{"compound": "BiScSrBaO6", "space_group": "R3", "method": "SOGGA", "remark": "doubtful: the cell and its end members may not have kept one structure", "ΔH_mix relative to Ba2ScBiO6 (R-3) and Sr2ScBiO6 (R-3) [meV per atom]": 7.791}